DFT results

gallium aluminum arsenide Ga2AlAs3 [I-4m2, no. 119], +1% (001) biaxial strain
functional: DD-RSH-CAM
calculated lowest direct bandgap: 1.525 eV